1. PtSi (platinum silicide) (P6₃mc): GGA-PBE computed band gap E_g 0.00 eV [observed: PtSi (B31, Pnma): band gap 0 eV (a metal, no gap)]
2. Pb₂HgSn₂Te₅ (P4mm), pressurized to 4 GPa: r²SCAN computed band gap E_g 0.00 eV
3. MgScSe₂I (I4̄m2): HSE computed band gap E_g 2.68 eV
4. ordered Hf₀.₅Ti₀.₅O₂ (P2/c), biaxially strained by +1.6% in the (001) plane: HSE computed band gap E_g 4.71 eV [observed: Hf0.5Ti0.5O2 (orthorhombic, Pbcn): optical gap 3.42 eV (film, annealed, indirect allowed transition, XPS Hf:Ti 0.38:0.62, optical absorption)]
5. AgSrAs (P42/mmc): HSE computed band gap E_g 1.16 eV
6. SnWO₅ (Pm), +1.5% [001]/[010] shear strain: HSE06@PBE (remark: doubtful: the cells may differ in a second way, such as a distortion that only some of them made, so their differences needn't come from the stated change) computed band gap E_g 2.40 eV
7. zinc-blende gallium phosphide (F4̄3m), biaxially strained by -3% in the (001) plane: GGA-PBE computed band gap E_g 1.32 eV [observed: unstrained GaP (F-43m): band gap 2.27 eV]
8. Ca3MgF8 (Cmmm), -1% biaxial strain in the (010) plane: HSE06@PBE computed band gap E_g 8.69 eV
9. GeSi3C3Sn (P3m1), at 2 GPa: rev-vdW-DF2 computed band gap E_g 0.00 eV
10. Sc2Te3 (R-3m): PBE+D3(BJ) computed band gap E_g 0.16 eV
11. MgH₂SeO₅ (C2/c), in the MgH₂SO₅ lattice: HSE03 computed band gap E_g 5.65 eV
12. NaH2OCl (Cmcm), at 3 GPa: r²SCAN computed band gap E_g 6.25 eV